DFT results

[PBEsol, fully quasi-harmonic] rhombohedral Li1 Lu1 S2 (R3̄m, No. 166): fully quasi-harmonic average linear thermal expansivity at 300 K using the PBEsol functional = 24.1 ppm/°C
[r2SCAN+rVV10] tetragonal ordered Ga₀.₅Al₀.₅F₂ (P4/mbm, No. 127): heat of formation = -3.09 eV atom⁻¹
[PBE0] Bi6MgZr6F44 (F-43m): calculated smallest direct band-gap energy Eg,dir = 7.73 eV, calculated band-gap energy (incl. SOC) = 6.67 eV, density = 4.12 g cm⁻³, energy above the convex hull of competing phases = 30 meV per atom
[PBE] HfGeO4 (I41/amd): heat of formation = -2.53 eV atom⁻¹
[r2SCAN+D4] monoclinic C1 Cl1 N1 S1 (P2₁, No. 4): volume per atom = 21.1 Å3/atom
[r2SCAN] tetragonal Mn2 P2 Sr1 (I4/mmm, No. 139): calculated bandgap energy = 0.43 eV
[r2SCAN] hexagonal Ca1 F6 Th1 (P6̄, No. 174): heat of formation = -4.36 eV atom⁻¹
[r2SCAN+rVV10] rhombohedral Li1 Lu1 Mg1 Te3 (R3m, No. 160): heat of formation = -1.28 eV atom⁻¹
[r2SCAN+U] Mn4B6O13 (I-43m): density = 3.71 g cm⁻³, energy above the convex hull of competing phases = -2 meV per atom
[r2SCAN] monoclinic Cu3 F12 K3 Mn1 (C2/c, No. 15): density = 3.80 g cm⁻³, energy above the convex hull of competing phases = 20 meV per atom, cohesive energy (E_coh) = 3.95 eV atom⁻¹
[HSE06] rhombohedral O6 Pb1 Rb2 Te2 (R3̄m, No. 166): calculated smallest direct band-gap energy Eg,dir = 4.05 eV
[r2SCAN] monoclinic B2 Li1 N1 O2 (Cc, No. 9): calculated smallest direct band-gap energy Eg,dir = 7.69 eV
[r2SCAN] rhombohedral Ba2 F12 V3 (R3, No. 146): magnetization M = 0.18 μ_B/atom
[r2SCAN+D4] trigonal Ag1 S1 (P3̄m1, No. 164): heat of formation = 0.01 eV atom⁻¹
[r2SCAN+rVV10] orthorhombic Ag1 Cd1 Cs1 S2 (Cmme, No. 67): shear modulus μ = 11 GPa, modulus of elasticity in tension = 29 GPa
[r2SCAN] Li2SnCl6 (P-31c): density = 2.86 g cm⁻³, energy above the convex hull of competing phases = 16 meV per atom, cohesive energy (E_coh) = 3.13 eV atom⁻¹